Calculated properties

| Crystal | Symmetry | Case | Functional | Remark | Surface energy referenced to the bulk and molecular H2 [J/m2] |
|---|---|---|---|---|---|
| zinc-blende SiGe | F-43m | (110) surface, 9.8 Å film, hydrogen-capped | DFT (PBEsol) | - | 0.244 |
| diamond-cubic Ge | Fd-3m | (110) surface, 6.1 Å film, hydrogen-capped | r²SCAN+rVV10 | doubtful: it includes the strain energy of another functional's geometry | 0.431 |
| 4H-SiC(10-10) surface | - | d_slab = 8.0 Å, hydrogen termination | PET-MAD-S 1.6+D3(BJ) (machine-learned potential) | - | 0.290 |